First-principles data

LaNiGe3 (No. 107) by DFT (PBEsol) -> E_f -0.69 eV/atom
ScHfIr2BiTe (No. 82) by r2SCAN meta-GGA -> E_f -0.86 eV/atom
La3Pd7Au2 (P4/mmm) by r²SCAN+rVV10 -> E_f -0.78 eV/atom
CdAlAsSe (No. 156) by r2SCAN meta-GGA -> E_f -0.68 eV/atom